At the HSE06 level, an O vacancy (charge +1; the missing O was bonded to 2 Ga and 1 Zn; nearest metals Ga at 1.8 Å, Ga at 1.8 Å, Zn at 2.4 Å, Ga at 3.9 Å and In at 3.9 Å) in a-InGaZnO4 (remark: not checked against measurements; a learned potential made the glass) shows a ΔE vs. the mean of the q+1 and q−1 charge states (state q never stable if ΔE > 0) of 1.50 eV.
According to HSE06, an O vacancy (charge +1; the missing O was bonded to 4 In; nearest metals In at 2.1 Å, In at 2.2 Å, In at 2.3 Å, In at 2.7 Å and Ga at 3.6 Å) in In-Ga-O in the amorphous phase (In:Ga at. ratio 2:1) (remark: not checked against measurements; a learned potential made the glass) has a ΔE vs. the mean of the q+1 and q−1 charge states (state q never stable if ΔE > 0) of 0.67 eV.
At the HSE06 level, an O vacancy (charge +1; the missing O was bonded to 2 Ga and 1 Zn; nearest metals Ga at 1.8 Å, Zn at 2.1 Å, Ga at 2.6 Å, Zn at 3.2 Å and Ga at 3.5 Å) in Ga-Zn-O in the amorphous phase (Ga:Zn at. ratio 1:1) (remark: not checked against measurements; a learned potential made the glass) shows a ΔE vs. the mean of the q+1 and q−1 charge states (state q never stable if ΔE > 0) of 0.63 eV.
At the HSE06 level, an O vacancy (charge +1; the missing O was bonded to 2 In and 1 Ga; nearest metals In at 1.9 Å, In at 2.1 Å, Ga at 2.3 Å, In at 3.3 Å and In at 3.7 Å) in amorphous indium gallium zinc oxide with an atomic ratio of In:Ga:Zn = 3:1:2 (remark: not checked against measurements; a learned potential made the glass; it may ionize in a larger cell) shows a ΔE vs. the mean of the q+1 and q−1 charge states (state q never stable if ΔE > 0) of 0.57 eV.